gaseous Al(SiMe3)Cl, name: chloro(trimethylsilyl)aluminium by r²SCAN-D4//ωB97X-D3(BJ) (remark: not checked against measurements) => vertical ionization energy 7.00 eV, adiabatic ionization energy (the cation is rearranged) 6.28 eV, vertical electron affinity 0.89 eV, adiabatic electron affinity 1.34 eV, anion vertical detachment energy 1.66 eV
gaseous BH2(NCO), name: (isocyanato)borane by PBE0-D3(BJ)//ωB97X-D3(BJ) (remark: not checked against measurements) => vertical ionization energy 10.84 eV, adiabatic ionization energy 10.44 eV, adiabatic electron affinity 0.39 eV, anion vertical detachment energy 0.49 eV
gaseous CuF2, name: copper difluoride by ωB97M-V//ωB97X-D3(BJ) => vertical ionization energy 13.15 eV
gaseous SiH3(NHtBu), name: (tert-butylamino)silane by r²SCAN-D4//ωB97X-D3(BJ) (remark: not checked against measurements) => vertical ionization energy 8.47 eV, adiabatic ionization energy 8.08 eV